otherwise unpassivated Ge(001)-(2×1), reaction H* + H* → H2(g) (recombinative desorption) at facing atoms of two dimer rows (Ge-H and Ge-H), in-plane supercell area 2.56 nm² by r2SCAN+rVV10 (remark: not checked against measurements) → energy change of reaction, final state = separated products 0.84 eV, reaction energy to the adsorbed products, before desorption 0.78 eV, energy of desorption of the gaseous product 0.06 eV
amorphous Al2O3 with 7.2 F per nm², etch step *AlF + *O + HF(g) + H2O(g) → *AlF-F + *O-H + H2O(g) (HF splitting its H-F bond over AlF and O, with H2O as the proton's relay), at a site with one Al that starts bonded to F at 1.78, O at 1.80, O at 1.88, O at 1.88 and O at 1.88 Å, 1.11 nm² cell by HSE06-D3(BJ)//r2SCAN+rVV10 (remark: not checked against measurements; a surface atom is also pulled from its site; one patch of a glass that a learned potential made; one site of one small amorphous model; the surface is metastable, as it has a lower form) → energy of the separated products relative to the separated reactants -1.28 eV, E(adsorbed products) − E(separated reactants) -2.16 eV, desorption energy E<sub>des</sub> of the volatile product 0.88 eV
the reaction AlHI2* → AlI2* + H* on Al-terminated Ni2Al3(10-11) by r2SCAN+rVV10//rev-vdW-DF2 (remark: this method puts whole depositions too far uphill) → reaction energy for separately adsorbed reactants and products 0.25 eV
otherwise unpassivated Si(001)-(2×1), reaction SiH2Cl* → SiH2* + Cl* (decomposition of an adsorbed fragment; the group's Cl moves to a surface Si atom that is three or more bonds from its site, and its Si atom bonds to a surface Si atom that is two bonds from its site) at the two atoms of one dimer (Ge-SiH2Cl and Ge-Cl), in-plane supercell area 2.36 nm² by rev-vdW-DF2//r2SCAN+rVV10 (remark: not checked against measurements; a state with two lone dangling bonds may have a lower, spin-polarized form; the reference surface relaxed to a lower form) → E<sub>rxn</sub> -0.34 eV
the reaction SiH2Cl2* → SiH2Cl* + Cl* on Si-terminated IrSi(011) (axes b < a < c) precovered with 8.9 Cl per nm², 1.57 nm² cell by rev-vdW-DF2 (remark: not checked against measurements; the layer rearranges into a higher form than its reference, and a lower one may exist) → reaction energy for separately adsorbed reactants and products -0.06 eV
TiN(111) with a full monolayer of NH in the next-layer N positions, reaction N-TiCl3* + NH → N-TiCl2(NH)* + Cl (ligand's substitution by a radical; following N-H* + TiCl4 → N-TiCl3* + HCl; the grafted Ti is bonded to one N and two NH of the surface), in-plane supercell area 0.93 nm² by RPBE//r2SCAN+rVV10 (remark: not checked against measurements) → overall reaction energy, from separated reactants to separated products -0.62 eV
elementary step Al(C<sub>2</sub>H<sub>5</sub>)(CH<sub>3</sub>O)* → Al(CH<sub>3</sub>O)* + C<sub>2</sub>H<sub>5</sub>* on the Al-terminated D0₂₃-ZrAl<sub>3</sub>(110) slab by r2SCAN+rVV10//rev-vdW-DF2 (remark: this method puts whole depositions too far uphill) → reaction energy for separately adsorbed reactants and products 0.76 eV
reaction SiHCl<sub>3</sub>* → SiHCl<sub>2</sub>* + Cl* on Si-terminated CoSi<sub>2</sub>(111) precovered with 3.6 CO per nm², slab cell with a surface area of 1.12 nm² by rev-vdW-DF2 (remark: not checked against measurements) → reaction energy for separately adsorbed reactants and products -0.40 eV
reaction Mo(N(CH3)2)4* → Mo(CH3NCH2)(N(CH3)2)3* + H* on Si-terminated tetragonal MoSi2(112) by RPBE//rev-vdW-DF2 (remark: this method puts whole depositions too far uphill) → reaction energy for separately adsorbed reactants and products -0.30 eV
surface reaction HCOOH(ads) → HCO(ads) + OH(ads) on N(CH<sub>3</sub>)<sub>2</sub>-covered Mo(110) (4.5 N(CH<sub>3</sub>)<sub>2</sub> per nm²), slab cell with a surface area of 1.12 nm² by RPBE//rev-vdW-DF2 (remark: not checked against measurements; the layer rearranges into a higher form than its reference, and a lower one may exist) → reaction energy for separately adsorbed reactants and products -1.09 eV
otherwise H-saturated Ge(001)(2×1), reaction I* + H* → HI(g) (recombinative desorption) at neighbouring atoms of two dimers in one row (Ge-I and Sn-H), in-plane supercell area 2.56 nm² by r2SCAN+rVV10 (remark: not checked against measurements) → energy change of reaction, final state = separated products 2.26 eV
amorphous phase of Hf<sub>2</sub>Si<sub>2</sub>O<sub>5</sub>N<sub>2</sub>, reaction Si-N + HCl → Si-Cl + H-N of one molecule with one Si-N bond, at one 1.78 Å bond picked for a low product and as typical, with the attacked Si bonded to 3 O and 1 N, and the leaving N to 3 Si at angles of 116° and 120° to the bond by r2SCAN on r2SCAN+rVV10 geometries (remark: the same calculation in r2SCAN+rVV10 missed its lab check on reaction energies; a learned potential made the glass; the search is unsure in glasses with a metal; the molecule falls apart with no barrier) → product-state energy with the free molecule plus empty glass as the zero of energy (negative = more stable) -0.83 eV
hydroxylated hexagonal La2O3(0001), with 10.0 OH per nm², reaction O-H* + O-AlMe2* → (O)2AlMe* + CH4 (later ligand exchange; following O-H* + AlMe3 → O-AlMe2* + CH4; the grafted Al is bonded to one O and one OH of the surface), 1.20 nm² cell by rev-vdW-DF2//r2SCAN+rVV10 (remark: not checked against measurements; may be largely strain; other bonds change too) → energy change of reaction, final state = separated products -0.12 eV, reaction energy to the adsorbed products, before desorption -0.27 eV, energy of desorption of the gaseous product 0.15 eV
AlH<sub>2</sub>* + CuCl* -> AlH<sub>2</sub>Cl* + Cu* on Al/Cu-terminated θ CuAl<sub>2</sub> (101) by r2SCAN+rVV10//rev-vdW-DF2 (remark: this method puts whole depositions too far uphill) → reaction energy for separately adsorbed reactants and products -0.21 eV
dissociation of adsorbed cyclo[CCHCHCHCH] into cyclo[CCCHCHCH]* and H* on Hf/N-terminated HfN(100) by r2SCAN+rVV10//rev-vdW-DF2 (remark: not checked against measurements) → reaction energy for separately adsorbed reactants and products 0.43 eV
4H-SiC(0001), with one H on each top Si atom, etch step (*C)3SiH + H2O2(g) → (*C)2SiH(OH) + *C(OH) (H2O2 breaking the Si-C back bond), 0.98 nm² cell by rev-vdW-DF2//r2SCAN+rVV10 (remark: not checked against measurements; on the hexagonally stacked one of this polytype's two terraces; other bonds change too) → reaction energy from separated reactants to product -0.05 eV
Ru(CH3CH(CH2)CH3)F4(ad) → RuF4(ad) + CH3CH(CH2)CH3(ad) on RuAl(110) (Al/Ru termination) by optB88-vdW//rev-vdW-DF2 (remark: this method puts whole depositions too far uphill) → reaction energy for separately adsorbed reactants and products -0.41 eV
bare MgO(100) surface, ligand transfer O* + NbCl5 → O-NbCl4* + Cl*, which hands Cl to a top Mg atom (originally bonded to 5 O), 1.41 nm² slab cell by RPBE//r2SCAN+rVV10 (remark: not checked against measurements; the ligand ends on another atom) → reaction energy from the separated reactants to the product 0.10 eV
the reaction TiF2* → TiF* + F* on Al-terminated γ-TiAl(110) precovered with 17.5 Al per nm², 1.37 nm² cell by RPBE//rev-vdW-DF2 (remark: this method puts whole depositions too far uphill) → reaction energy for separately adsorbed reactants and products 0.07 eV
bond scission of adsorbed CH<sub>3</sub>NCH<sub>2</sub> that gives CH<sub>3</sub>NCH* and H* on platinum (111) by RPBE//rev-vdW-DF2 (remark: not checked against measurements) → reaction energy for separately adsorbed reactants and products -0.40 eV
*CCCHO + *O → *CCCO + *OH on Rh(100) by r2SCAN+rVV10//rev-vdW-DF2 (remark: not checked against measurements) → reaction energy for separately adsorbed reactants and products 0.17 eV
(10-10) face of α-quartz SiO<sub>2</sub> carrying 7.6 vicinal silanol groups per nm², etch step (*O)3Si(OH) + HF(g) + NH3(g) → (*O)3SiF + H2O(g) + NH3(g) (HF replacing OH, with NH3 as the proton's relay), A<sub>cell</sub> = 1.31 nm² by HSE06-D3(BJ)//r2SCAN+rVV10 (remark: not checked against measurements) → energy of the separated products relative to the separated reactants 0.06 eV, E(adsorbed products) − E(separated reactants) -1.15 eV, ΔE for desorbing both volatile reaction products 1.21 eV
decomposition of surface-bound ZnCl<sub>2</sub> to surface-bound ZnCl and Cl on Ru(0001) with 15.7 coadsorbed Zn atoms per nm², slab cell with a surface area of 1.02 nm² by optB88-vdW//rev-vdW-DF2 (remark: this method puts whole depositions too far uphill) → reaction energy for separately adsorbed reactants and products -0.10 eV
GaN(10-10), with one OH on each top Ga and one H on each top N, etch step *Ga + *NH + HF(g) + H2O(g) → *Ga-F + *NH-H + H2O(g) (HF splitting its H-F bond over Ga and NH, with H2O as the proton's relay), 0.99 nm² cell by RPBE//r2SCAN+rVV10 (remark: not checked against measurements; other bonds change too) → energy of the separated products relative to the separated reactants -0.43 eV, E(adsorbed products) − E(separated reactants) -0.70 eV, desorption energy E<sub>des</sub> of the volatile product 0.26 eV